Calculated properties

Calculations on monoclinic Mg-Ni-Pd compound Mg8Ni2Pd (C2/m) with r²SCAN yield an average partial charge on magnesium by Bader partitioning of 1.41 e, an average partial charge on nickel by Bader partitioning of -3.78 e and an average partial charge on palladium by Bader partitioning of -3.74 e.
With r²SCAN, we obtain for monoclinic lithium titanium oxide (Li2Ti2O5) (C2/m) an average partial charge on lithium by Bader partitioning of 0.90 e, an average partial charge on titanium by Bader partitioning of 2.27 e and an average partial charge on oxygen by Bader partitioning of -1.27 e.
With r²SCAN, we obtain for K3YF6 (P21/c) an average partial charge on potassium by Bader partitioning of 0.90 e, an average partial charge on yttrium by Bader partitioning of 2.36 e and an average partial charge on fluorine by Bader partitioning of -0.84 e.
With r2SCAN+rVV10, we obtain for triclinic C30H24CoN8O10 (P-1) an average partial charge on cobalt by Bader partitioning of 1.49 e, an average partial charge on carbon by Bader partitioning of 0.42 e, an average partial charge on oxygen by Bader partitioning of -1.23 e, an average partial charge on nitrogen by Bader partitioning of -0.95 e and an average partial charge on hydrogen by Bader partitioning of 0.24 e.
With r²SCAN, we obtain for orthorhombic Ta-V-Mo compound Ta3V2Mo (Cmmm) an average partial charge on tantalum by Bader partitioning of 0.06 e, an average partial charge on vanadium by Bader partitioning of 0.30 e and an average partial charge on molybdenum by Bader partitioning of -0.79 e.
With r²SCAN, we obtain for tetragonal strontium nickel iridium arsenide (Sr2Ni3IrAs4) (P-4m2) an average partial charge on strontium by Bader partitioning of 1.38 e, an average partial charge on nickel by Bader partitioning of -0.05 e, an average partial charge on iridium by Bader partitioning of -0.68 e and an average partial charge on arsenic by Bader partitioning of -0.48 e.
With r²SCAN, we obtain for tetragonal Ca-Pd-In-Al compound Ca2Pd5InAl2 (P4/mbm) an average partial charge on calcium by Bader partitioning of 1.39 e, an average partial charge on palladium by Bader partitioning of -1.31 e, an average partial charge on indium by Bader partitioning of 0.43 e and an average partial charge on aluminum by Bader partitioning of 1.66 e.
With r²SCAN, we obtain for orthorhombic Ag-Au-In compound AgAu4In (Cmmm) an average partial charge on silver by Bader partitioning of 0.26 e, an average partial charge on gold by Bader partitioning of -0.29 e and an average partial charge on indium by Bader partitioning of 0.91 e.
With r²SCAN, we obtain for hexagonal Ag-Au compound Ag5Au (P-62m) an average partial charge on silver by Bader partitioning of 0.07 e and an average partial charge on gold by Bader partitioning of -0.37 e.
With r²SCAN, we obtain for YRu2Zn20 (Fd-3m) an average partial charge on yttrium by Bader partitioning of 1.56 e, an average partial charge on ruthenium by Bader partitioning of -0.82 e and an average partial charge on zinc by Bader partitioning of 0.00 e.
With r²SCAN, we obtain for trigonal Hf-Nb-Cr compound HfNb3Cr8 (P3m1) an average partial charge on hafnium by Bader partitioning of 1.33 e, an average partial charge on niobium by Bader partitioning of 0.74 e and an average partial charge on chromium by Bader partitioning of -0.44 e.
With r²SCAN, we obtain for tetragonal Mg-Hf-Zn compound MgHf4Zn (P4/mmm) an average partial charge on magnesium by Bader partitioning of 1.23 e and an average partial charge on zinc by Bader partitioning of -1.17 e.
With r2SCAN+rVV10, we obtain for monoclinic Ba3 F1 Si1 (C2/m) an average partial charge on barium by Bader partitioning of 0.86 e, an average partial charge on silicon by Bader partitioning of -1.69 e and an average partial charge on fluorine by Bader partitioning of -0.90 e.
With r2SCAN+U, we obtain for hexagonal zinc vanadium oxide (Zn2V3O8) (P63mc) an average partial charge on zinc by Bader partitioning of 1.40 e, an average partial charge on vanadium by Bader partitioning of 2.19 e and an average partial charge on oxygen by Bader partitioning of -1.17 e.
With r2SCAN+rVV10, we obtain for tetragonal strontium copper phosphide (Sr6Cu3P5) (P42mc) an average partial charge on strontium by Bader partitioning of 1.44 e, an average partial charge on copper by Bader partitioning of -0.12 e and an average partial charge on phosphorus by Bader partitioning of -1.65 e.
With r2SCAN+rVV10, we obtain for TlErSe2 (R-3m) an average partial charge on thallium by Bader partitioning of 0.58 e, an average partial charge on erbium by Bader partitioning of 1.89 e and an average partial charge on selenium by Bader partitioning of -1.23 e.
With r²SCAN, we obtain for monoclinic Sc-Au compound ScAu5 (C2/m) an average partial charge on scandium by Bader partitioning of 1.74 e and an average partial charge on gold by Bader partitioning of -0.35 e.
Calculations on trigonal indium rhodium iridium oxide (InRhIrO6) (P-31c) with r²SCAN yield an average partial charge on indium by Bader partitioning of 2.04 e, an average partial charge on rhodium by Bader partitioning of 1.61 e, an average partial charge on iridium by Bader partitioning of 2.11 e and an average partial charge on oxygen by Bader partitioning of -0.96 e.
With r²SCAN, we obtain for orthorhombic radium europium tantalum oxide (RaEuTa2O7) (Immm) an average partial charge on radium by Bader partitioning of 1.68 e, an average partial charge on europium by Bader partitioning of 1.74 e, an average partial charge on tantalum by Bader partitioning of 2.96 e and an average partial charge on oxygen by Bader partitioning of -1.34 e.
With r2SCAN+rVV10, we obtain for triclinic C16H24N2NiO10S2 (P-1) an average partial charge on nitrogen by Bader partitioning of -0.70 e, an average partial charge on hydrogen by Bader partitioning of 0.27 e, an average partial charge on nickel by Bader partitioning of 1.36 e, an average partial charge on carbon by Bader partitioning of 0.29 e, an average partial charge on oxygen by Bader partitioning of -1.14 e and an average partial charge on sulfur by Bader partitioning of 0.22 e.
With r²SCAN, we obtain for orthorhombic Mg-Ag-Au compound MgAg14Au (Amm2) an average partial charge on magnesium by Bader partitioning of 1.57 e, an average partial charge on silver by Bader partitioning of -0.06 e and an average partial charge on gold by Bader partitioning of -0.68 e.
With r2SCAN+rVV10, we obtain for monoclinic potassium copper plutonium telluride (K2Cu2PuTe4) (C2/m) an average partial charge on potassium by Bader partitioning of 0.79 e, an average partial charge on copper by Bader partitioning of 0.22 e, an average partial charge on plutonium by Bader partitioning of 1.58 e and an average partial charge on tellurium by Bader partitioning of -0.90 e.
Calculations on cubic lead holmium aluminum oxide (Pb2HoAl3O8) (Pn-3m) with r²SCAN yield an average partial charge on lead by Bader partitioning of 1.35 e, an average partial charge on holmium by Bader partitioning of 2.26 e, an average partial charge on aluminum by Bader partitioning of 2.57 e and an average partial charge on oxygen by Bader partitioning of -1.58 e.
Calculations on cubic Laves phase YbNi2 with r²SCAN yield an average partial charge on ytterbium by Bader partitioning of 1.24 e and an average partial charge on nickel by Bader partitioning of -0.62 e.